Calculated properties

crystal & symmetry & functional & density of states within about 0.2 eV of the Fermi level [states/eV per atom] & mean Fermi velocity [10⁵ m/s] \\
\hline
La$_2$NiSb & No. 38 & r²SCAN & 0.886 & 2.231 \\